{"formula": "gaseous Ag2(thd)2(PEt3)2 in the saturated vapor over solid Ag2(thd)2(PEt3)2", "case": "molecular solid, space group: P-1, formula units per primitive cell: 2", "xc": "r²SCAN+rVV10//rev-vdW-DF2", "remark": "the same calculation in rev-vdW-DF2 missed its lab check on differences between like compounds; melting and decomposition are ignored; a very soft mode may overstate the entropy and pressure", "mol. frac. at temp. where VP is 1 Torr": 0.00034}
{"formula": "gaseous AlC12H25N2 in the saturated vapor over solid Al2(C8H15N2)2(Et)4 (C8H15N2 has SMILES CCC(C)N=C1CCC[N-]1)", "case": "molecular solid, space group: P21/c, formula units per primitive cell: 2", "xc": "PBE0-D4//rev-vdW-DF2", "remark": "the same calculation in rev-vdW-DF2 missed its lab check on differences between like compounds; melting and decomposition are ignored; this method overstates metal-organics' vapor pressures, on average over tenfold", "mol. frac. at temp. where VP is 1 Torr": 0.99}
{"formula": "gaseous FeC8H28N2Si4 in the saturated vapor over solid Fe2(C4H14NSi2)4 (C4H14NSi2 has SMILES C[SiH](C)[N-][SiH](C)C)", "case": "crystalline molecular solid, P-1 symmetry, primitive-cell Z = 1", "xc": "rev-vdW-DF2", "remark": "this method missed its lab check on differences between like compounds; melting and decomposition are ignored; this method overstates metal-organics' vapor pressures, on average over tenfold; the crystal's bond lengths may be wrong, to judge by measurements; this functional's sublimation energies depend on the pseudopotentials", "mol. frac. at temp. where VP is 1 Torr": 0.34}
{"formula": "gaseous Os2(C5H4Me)2(CO)4 in the saturated vapor over solid Os2(C5H4Me)2(CO)4", "case": "molecular crystal, space group P21/c, Z = 2 in the primitive cell, hypothetical structure based on the Ru analogue", "xc": "r²SCAN-D4//rev-vdW-DF2", "remark": "the same calculation in rev-vdW-DF2 missed its lab check on differences between like compounds; melting and decomposition are ignored; this method overstates metal-organics' vapor pressures, on average over tenfold", "mol. frac. at temp. where VP is 1 Torr": 1}